{"compound": "Sr2Au3In4", "space_group": "P-62m", "method": "DFT (r2SCAN)", "incompressibility [GPa]": 62}
{"compound": "TiNb5C6", "space_group": "C2/m", "method": "DFT (r2SCAN)", "density ρ [g/cm^3]": 7.30, "energy relative to the most stable decomposition products [meV atom⁻¹]": -1, "cohesive energy per atom [eV per atom]": 7.59, "density of states at the Fermi level [per eV per atom]": 0.35}
{"compound": "zinc-blende indium phosphide", "space_group": "F-43m", "system": "(311) facet", "observed": "InP (F-43m): surface energy 0.86 J/m² ((110) face, fracture surface energy)", "method": "r2SCAN+rVV10", "remark": "may be polar", "surface energy per unit area [J/m²]": 1.03}
{"compound": "SrCdBi2", "space_group": "I4/mmm", "method": "DFT (r2SCAN)", "atomic volume [Å^3/atom]": 31.8}
{"compound": "GaAlSb2", "space_group": "R3m", "system": "(11-26) facet", "method": "DFT (r2SCAN)", "surface energy per unit area [J/m²]": 0.70}
{"compound": "Al2Ge2O7", "space_group": "C2/c", "system": "compare: mixture", "method": "PBEsol against the same mixture relaxed again", "PBEsol decomposition energy ΔE_decomp (compound minus competing-phase mixture) [meV atom⁻¹]": 46}
{"compound": "BiAlTeO6", "space_group": "P312", "system": "(10-11) facet", "method": "DFT (r2SCAN)", "remark": "may be polar", "surface energy per unit area [J/m²]": 1.17}
{"compound": "Ag2CuCoO4", "space_group": "P2/m", "method": "r2SCAN+U+rVV10", "shear modulus [GPa]": 48, "Young modulus [GPa]": 132}
{"compound": "MgCuSn", "space_group": "F-43m", "system": "(111) facet", "method": "DFT (r2SCAN)", "surface energy per unit area [J/m²]": 0.98}
{"compound": "BaZnSi", "space_group": "P6_3/mmc", "method": "DFT (r2SCAN)", "intrinsic (phonon-limited) resistivity along the easy transport direction at room temperature [micro-ohm cm]": 46.60}
{"compound": "RbLuBeF6", "space_group": "P21/m", "method": "hybrid DFT (HSE06)", "ε(0)": 7.1}
{"compound": "Ba3TaP3O", "space_group": "Pnma", "method": "r2SCAN+rVV10", "shear modulus [GPa]": 18, "Young modulus [GPa]": 48}